Task: estimate the r2SCAN on r2SCAN+rVV10 geometries result for an isolated slab with 8 metal-atom layers built from bulk ferroelectric Pca21 Hf0.5Zr0.5O2 in the (110) orientation (polar c axis, layer-by-layer Hf/Zr ordering, 1 adsorbed HCl per face per 37 Å² surface unit cell) (remark: not checked against measurements).
Answer: surface energy γ (mean of both faces, relative to the crystal and free HCl at 0 K) 0.6 J/m^2, relative energy (references: bulk monoclinic P21/c and free HCl, 0 K) 220.6 meV per cation, polymorph energy of the bulk from which the slab was cut, measured from the monoclinic (P21/c) bulk 55.3 meV per cation and reaction energy per HCl taken up by the bare film (negative if exothermic) -2.636 eV

Task: estimate the one-shot HSE06 on r2SCAN+rVV10 orbitals and geometries result for a free-standing (112) film of 8 cation layers cut from tetragonal (P42/nmc) HfO2 (indexed on a 3.6 × 3.6 × 5.2 Å cell, with 1 × (O added as a peroxide) on each face per 36 Å² cell) (remark: not checked against measurements).
Answer: surface energy γ (mean of both faces, relative to the crystal and free O2 at 0 K) 1.5 J/m^2, relative energy (references: bulk monoclinic P21/c and free O2, 0 K) 568.8 meV per cation, polymorph energy of the bulk from which the slab was cut, measured from the monoclinic (P21/c) bulk 155.5 meV per cation, peroxide formation energy per added O, referenced to the clean slab and O2 (negative = exothermic) -0.536 eV and ionisation energy minus that of the adsorbate-free film (taken from the bulk valence band edge, mean of both sides) 1.83 eV